Computed values

Sn2Te3 (space group R-3m)
functional: r²SCAN+rVV10
spin polarisation of the current, negative for the minority spin: 0.00 %
root-mean-square Fermi velocity: 6.41 10⁵ m/s
lowest plasma frequency of any direction: 3.67 eV
resistivity times mean free path: 22.5 10⁻¹⁶ Ω m²
resistivity times mean free path, along the best axis: 22.4 10⁻¹⁶ Ω m²
resistivity times mean free path, along the worst axis: 22.5 10⁻¹⁶ Ω m²

Ca₂(O₂)F₂ (space group C2/m)
functional: BSE on r²SCAN
linear dichroism of the O K edge: 16.41 Mb
depth of the O K edge's first peak under the conduction band by the Bethe-Salpeter equation: 5.5 eV

PrAu₃Tl₂ (space group P6₃/mmc)
functional: DFT-PBEsol
shear modulus: 15 GPa
Young's modulus: 42 GPa

Mn₄Ni₃As₄ (space group P4̄3m), (100) surface
functional: DFT-r2SCAN
work function: 4.08 eV

Tc₃O₈ (space group Pmma)
functional: DFT-r2SCAN
magnetic moment: 0.00 μB/atom

Al₃BC (space group Pnma)
functional: DFT-r2SCAN
volume: 12.1 Å³/atom

Li₂PdSn (space group F4̄3m)
functional: DFT-r2SCAN
shear modulus: 31 GPa
Young's modulus: 82 GPa

Ca₄In₂Te₅ (space group R3̄m)
functional: DFT-r2SCAN
magnetic moment: 0.00 μB/atom

HfZr₂O₃ (space group P6̄2m)
functional: DFT-r2SCAN
bulk modulus: 212 GPa

Pb₄CuSe₄Br (space group P3m1), wavelength: 248
functional: HSE06 with independent particles
absorption coefficient at 248 nm on HSE06's bands: 122.92 per μm
electronic permittivity by independent particles on HSE06's bands: 11.56

A15 Ti3Ir (space group Pm-3n)
functional: DFT-r2SCAN
density: 8.90 g/cm³
cohesive energy: 5.91 eV/atom
states at Fermi level: 0.941 per eV per atom

Gd₃O₃N (space group R3m)
functional: DFT-r2SCAN
shear modulus: 58 GPa
Young's modulus: 155 GPa